Calculated properties

With r2SCAN with spin–orbit coupling, we obtain for CoNi9Ga2 in P4/mmm an orbital moments (spins along c, Co) of 0.071 μB and an orbital moments (spins along a, Co) of 0.076 μB.
Calculations on Ga2IrSc2 in P4/mbm with r2SCAN yield a reflectance (450 nm) of 47 %, a reflectance (550 nm) of 47 %, a reflectance (633 nm) of 46 % and a reflectance (650 nm) of 47 %.